DFT (r2SCAN) predicts that TcNi2 in #71 has a shear modulus of elasticity of 116 GPa and a modulus of elasticity in tension of 305 GPa.
r2SCAN+rVV10 predicts that La3Pt8Ga3 in #12 has a shear modulus of elasticity of 38 GPa and a modulus of elasticity in tension of 105 GPa.
DFT (r2SCAN) gives Pt6InSn in #225 a shear modulus of elasticity of 70 GPa and a modulus of elasticity in tension of 191 GPa.
DFT (r2SCAN) gives BaGe2 in Pnma a shear modulus of elasticity of 19 GPa and a modulus of elasticity in tension of 48 GPa.